Calculations on a single Co adatom on Al(111) with Ge in a quarter of its top layer with r2SCAN+rVV10 (remark: the adatom is metastable, as it's lower once it enters or rearranges the surface; functionals disagree on its spin; the added element's arrangement is assumed) yield a distance to the nearest Ge atom (at its lowest site) of 2.27 Å, a height above the clean surface's outermost atom (at its lowest site) of 1.36 Å and a magnitude of its Hirshfeld spin moment (at its lowest site) of 1.68 μB.

With HSE, we obtain for Si dangling-bond defect of the Si_2O≡Si type near the interface of Al₂O₃ on Si(001) (0.6 Å into the Si from interface 1, the upper (001) face of Si against Al2O3, total charge 0, reaction: Si• + H2S → Si-SH + H) (remark: one path at one site in one model; the bonds that change differ from those named; the released atom ends up bonded, not free; only one step of a longer route, starting from an intermediate; not checked against measurements) a reverse barrier of 0.24 eV.

Calculations on an unsupported w-ZnO(0001) film (P6_3mc, 6 cation layers) (OH⁻/H⁺ adsorbed on the positive/negative polar surface, 3 of each per 2×2 supercell of area 36 Å²) with r2SCAN+rVV10 (remark: not checked against measurements) yield an effective coordination number in cation layer 1 (counted from the polarization's positive face) of 5.1, an effective coordination number in cation layer 2 (counted from the polarization's positive face) of 3.9, an effective coordination number in cation layer 3 (counted from the polarization's positive face) of 3.9, an effective coordination number in cation layer 4 (counted from the polarization's positive face) of 3.9, an effective coordination number in cation layer 5 (counted from the polarization's positive face) of 3.9 and an effective coordination number in cation layer 6 (counted from the polarization's positive face) of 3.8.

With ωB97M-V//r2SCAN+rVV10, we obtain for the reaction Pb* + 2 F* + SiI4(g) → Pb vacancy + PbFI(g) + SiFI3(g) at a top Pb atom (originally bonded to 7 F) on β-phase PbF₂(111) (1.35 nm² slab cell) (remark: r2SCAN+rVV10 missed its lab check on which materials etch; may include a rearrangement of the surface; the vacancy's form may be peculiar to r2SCAN+rVV10) an overall reaction energy per atom removed of 1.69 eV.

Calculations on a pair made of a substitutional tin impurity at the hafnium site and a substitutional scandium impurity at the hafnium site in monoclinic hafnium oxide (in the q = -1 charge state) with r²SCAN yield a Bader charge of O (one atom 3.2 Å from the defect's centre) of -1.30 e, a Bader charge of O (mean over 3 atoms 3.9 Å from the defect's centre) of -1.31 e and a Bader charge of O (one atom 4.1 Å from the defect's centre) of -1.35 e.

With HSE, we obtain for a near-interfacial V_Si center in a Si₄O₅N₂-on-Si(001) stack (1.0 Å from interface 1 into the Si, bonds to 1 O and 3 Si) (remark: one site in one model; this method missed its lab check) an isotropic Si-29 hyperfine coupling of the atom with the most spin (charge state -1) of -391.7 MHz.

Calculations on a pair made of the oxygen self-interstitial and a substitutional titanium impurity at the zirconium site in m-zirconia (charge -1, spin 1/2, about C1 symmetry, nucleus: Ti with 7 O at 1.84 to 2.61 Å, part of the defect, 3.64 Å from the atom with the most spin) with DD-PBE0 on HSE06 geometries (remark: this charge is never the stable one) yield a net spin on the atom (in its Voronoi cell) of -0.001 electrons.

With r2SCAN+rVV10, we obtain for a substrate-free film with 10 layers of cations cut parallel to (010) from a theta-phase Al₂O₃ crystal (C2/m) (indices for (a, b, c) = (11.8, 2.9, 5.6) Å, 3 HF(ads) per 64 Å² on each side) (remark: not checked against measurements) a spacing between cation layers 1 and 2 (counted from the surface, mean of both faces) of 1.356 Å, a spacing between cation layers 2 and 3 (counted from the surface, mean of both faces) of 1.500 Å, a spacing between cation layers 3 and 4 (counted from the surface, mean of both faces) of 1.435 Å, a spacing between cation layers 4 and 5 (counted from the surface, mean of both faces) of 1.462 Å and a spacing between cation layers 5 and 6 (counted from the surface, mean of both faces) of 1.445 Å.

Calculations on a substitutional cobalt impurity at the silicon site in sinoite (disilicon dinitride oxide) (μ_tot(q = -1) = 4 μB, μ_tot(q = -2) = 3 μB) with HISS (remark: such values missed their lab check) yield an emission width at 0 K (electron capture at charge -1) of 0.59 eV and an emission width at 0 K (hole capture at charge -2) of 0.59 eV.

With r²SCAN, we obtain for a single F atom inserted into amorphous W₃₆Si₁₄N₅₀ (in one cell, at the most stable site, with nearby atoms Si 1.64, W 2.22, N 2.58 Å away, without zero-point energy) (remark: not checked against measurements; the glass itself settled at a site, which makes this unsure; a most stable site has a host atom moved to another place, and a lower one may have been missed; a learned potential made the glass) a solution energy at the most stable site (per atom, from F2 gas) of -4.36 eV.

Calculations on the reaction N-H* + Ti(OEt)4 → N-Ti(OEt)3* + EtOH (first ligand exchange) on β-Si3N4(0001) with 6.0 NH2 and 6.0 NH per nm² (1.50 nm² cell) with HSE06-D3(BJ)//r2SCAN+rVV10 with a ωB97M-V cluster correction (remark: r2SCAN+rVV10 missed its lab check on barriers) yield an activation barrier (from the adsorbed state) of 0.79 eV, a transition-state energy (relative to the separated reactants) of -0.37 eV, a reverse barrier (from the adsorbed products) of 0.29 eV and an overall barrier (largest rise from any state to a later one, desorption included) of 1.08 eV.

With optB88-vdW on rev-vdW-DF2 geometries, we obtain for an ordered monolayer of the phosphonic acid C6H7O3P (R-PO(OH)2 → RPO3* + H2, R = phenyl) on Rh(111) (clean surface) (1-molecule cell, 3.22 molecules/nm²) (remark: not checked against measurements) a reaction energy per molecule (from the uncoated surface and the gas, negative if favourable) of -1.33 eV.

With r2SCAN+rVV10, we obtain for an O atom (in C10H24N3O3W; bonded to 2 O) of the adsorbed product of the step O-W(NtBu)2(NMe2)* + O3 → O-W(NtBu)2(NMeCH2-OOOH)* (earlier: W(NtBu)2(NMe2)2 binds at O-H and loses NMe2 as HNMe2) on OH-terminated α-cristobalite SiO₂(101) bearing 4.9 single Si–OH groups per square nanometer (adsorbed at an areal density of 0.61/nm²) (remark: the product may have lower forms) a shortest bond length O-O of 1.43 Å, a longest bond length O-O of 1.44 Å and a height above the adsorbate-free surface's top heavy atom of 2.5 Å.

With HSE, we obtain for an oxygen vacancy (V_O) in the vicinity of the β-Ga₂O₃(010)/amorphous SiO₂ interface (site 2.4 Å inside β-Ga₂O₃, measured from interface 1, coordinated by 4 Ga) (remark: one site in one model; shallow levels aren't counted) a stable charge with the Fermi level at the VBM of β-Ga2O3 of 2 e and a stable charge with the Fermi level at the CBM of β-Ga2O3 of 0.00 e.

With a mean-field microkinetic model on rev-vdW-DF2 (worse than guessing on published processes), we obtain for thermal (non-plasma) ALD of W on W(110): W((CH₃)₃CN)2(N(CH₃)₂)2 → CH₃CH₂I → H₂ (doses: 10 Pa for 2 s then 100 Pa for 10 s then 100 Pa for 10 s, with 5 s purges) (remark: this model missed its lab check; the model has no sink for the precursor's carbon, so any that stays limits growth; no growth of W, with solid WC favoured; that may be false, as this functional puts deposition too far uphill) a net W growth per cycle (100 °C) of 0.00 atoms/nm², a net W growth per cycle (200 °C) of 0.00 atoms/nm², a net W growth per cycle (300 °C) of 0.00 atoms/nm² and a net W growth per cycle (400 °C) of 0.00 atoms/nm².

Calculations on the reaction Al(CH3CH(CH2)CH3)3I* + Cu* → Al(CH3CH(CH2)CH3)2I* + Cu(CH3CH(CH2)CH3)* on Al/Cu-terminated θ-CuAl2(101) with RPBE//rev-vdW-DF2 (remark: this method puts whole depositions too far uphill; a bond is so stretched that an adsorbate may be little more than its pieces) yield a reaction energy (each species adsorbed separately) of -0.21 eV.

With r²SCAN, we obtain for H_i defect in amorphous In-Y oxide, cation ratio In:Y = 5:1 (two H–In bonds (1.83 Å, 1.87 Å), first O neighbour of H at 2.37 Å, defect in the -1 charge state) (remark: a learned potential made the glass; this method's wavenumbers just missed their lab check) a highest harmonic wavenumber of H of 1673 cm-1 and a Bader charge of H of -0.43 e.

With optB88-vdW//rev-vdW-DF2, we obtain for the reaction CH3CH(CH3)OH* → CH3CH(CH2)OH* + H* on Ru(0001) precovered with 0.6 cymene per nm² (1.59 nm² cell, cymene: p-cymene) (remark: the same calculation in rev-vdW-DF2 missed its lab check on clean surfaces' barriers; any barrier to entering the layer is left out) an energy of the transition state relative to the gas-phase reactant of -0.14 eV.

Calculations on the band of the skeletal bend at CH bonded to two C and Ru (mixed with the antisymmetric Ru-C stretch of CH bonded to two C and Ru; 2 modes per cell) at the reacting site after the step RuCp2 → Ru(C5H5)* + C5H5* on bare (111)-oriented Cu (0.9 nm² per periodic cell) with rev-vdW-DF2 (remark: such values missed their lab check in r2SCAN+rVV10; the product may have lower forms) yield a harmonic wavenumber (intensity-weighted mean) of 541 cm-1.

Calculations on OH⁻-mediated In–O bond cleavage in the In(OH)₂(H₂O)-OSi(OH)₃ cluster model of indium silicate in aqueous solution (3 additional explicit water molecules, 1 M etchant, hydrolysis) with LC-ωPBE-D3(BJ)/SMD//B3LYP-D4 (remark: this method missed its lab check; includes the metal's uptake of water; the metal may hold too few waters; forms with a further bridge, which can be much lower, were left out) yield a Gibbs energy of the product complex relative to the separated reactants (25 °C) of -41.5 kJ/mol.

With r²SCAN, we obtain for a Zn atom (bonded to 3 O; to 4 O without the defect; 2.59 Å from the defect) at an O vacancy (charge 0; the missing O was bonded to 2 In, 1 Ga and 1 Zn; nearest metals In at 1.7 Å, In at 1.9 Å, Zn at 2.6 Å, Ga at 3.2 Å and Ga at 3.3 Å) in amorphous mixed oxide of indium, gallium and zinc in the atomic proportions 5:1:3 (remark: not checked against measurements; a learned potential made the glass; with the core hole its sign may differ) an initial-state Zn 1s binding-energy shift (relative to its element's mean in the defect-free film) of 0.88 eV and an initial-state Zn 1s binding-energy shift (relative to the same atom without the defect) of 0.41 eV.

With GGA-PBEsol, we obtain for randomly distributed Ir_Co substitutional defects in CoSi₂ (cobalt disilicide) [Fm3̄m, #225] (Co-site fraction 36%, overall site fraction 12.1/100) (remark: a cell changed shape, which a film might not allow) a root-mean-square displacement of the atoms from their lattice sites of 0.18 Å and a largest principal strain against the perfect crystal at equal volume (in any cell, uncertain by up to 2 points) of 3.3 %.

With rev-vdW-DF2, we obtain for an ordered monolayer of the thiol C12H26S (R-SH → RS* + ½ H2, R = dodecyl) on Pd(111) (clean surface) (1-molecule cell, 3.81 molecules/nm²) (remark: this kind of calculation missed its lab check; r2SCAN+rVV10's magnetism here may be an artefact) a monolayer thickness (from the uncoated surface's top atom to the molecules', not counting H) of 12.2 Å.

Calculations on the reaction AlCl3* → AlCl2* + Cl* on Ir(111) precovered with 4.8 AlCl per nm² (1.03 nm² cell) with harmonic transition-state theory on r2SCAN+rVV10//rev-vdW-DF2 (remark: the same calculation in rev-vdW-DF2 missed its lab check on clean surfaces' barriers) yield a log10 of the backward rate constant in s⁻¹ (300 °C, per site at unit coverages) of 9.6 and a log10 of the reaction probability per collision from the gas (300 °C, if the layer doesn't block it) of 0.0.